Crystal; Symmetry; System; Method; Calculated band gap [eV]
(11-20)-oriented Ag3Al surface; P-6m2; 8.7 Å film; HSE; 0.0
(100)-oriented Sc2InN3 surface; Pmmn; 9.6 Å film; HSE; 1.0